First-principles data

Calculations on Nb3Ta4 [P6/mmm] (ε_biax = -1.2% in the (0001) plane) with MACE-MPA-0 (machine-learned potential) yield a strain-induced change in total energy of 6.152 meV/atom and a mean in-plane stress (negative in compression) of -4.555 GPa.
Calculations on Zn3SSeTe [Cm] (under +2.25% shear between [001] and [010]) with PBEsol yield a strain-induced change in total energy of 1.409 meV/atom and a σ_shear of 0.875 GPa.
Calculations on HfHgCl6 [R-3] (uniaxially strained by +4.5% along [0001]) with r2SCAN yield a strain-induced change in total energy of 5.876 meV/atom and an applied uniaxial stress (σ > 0 for tension) of 1.646 GPa.
With LDA, we obtain for Al2GaN3 [I4/mmm] (ε_biax = +0.8% in the (001) plane) a strain-induced change in total energy of 1.599 meV/atom and a mean in-plane stress (negative in compression) of 3.674 GPa.
Calculations on monoclinic HfO2 [P21/c] (+2.25% shear strain between [001] and [010]) with r2SCAN yield a strain-induced change in total energy of 1.841 meV/atom and a σ_shear of 2.266 GPa.
Calculations on AgCu5 [P4/mmm] (+1.5% uniaxial strain along [110]) with PET-OMAD-S (machine-learned potential) yield a strain-induced change in total energy of 0.878 meV/atom and an applied uniaxial stress (σ > 0 for tension) of 1.475 GPa.
With r2SCAN, we obtain for FeRuTiGe [F-43m] (uniaxially strained by +1.5% along [001]) a strain-induced change in total energy of 2.920 meV/atom and an applied uniaxial stress (σ > 0 for tension) of 4.787 GPa.
With r2SCAN, we obtain for Zn5MgS4Se2 [P3m1] (ε_biax = +1% in the (0001) plane) a strain-induced change in total energy of 1.814 meV/atom and a mean in-plane stress (negative in compression) of 1.355 GPa.